First-principles data

crystal & space group & functional & remark & energy of mixing from RuPdO4 and RuPtO4 in the Cmmm structure [meV/atom] \\
\hline
PtPdRu$_{2}$O$_{8}$ & #71 & HSE06 hybrid DFT & doubtful: the cell and its end members may not have kept one structure & 42.48 \\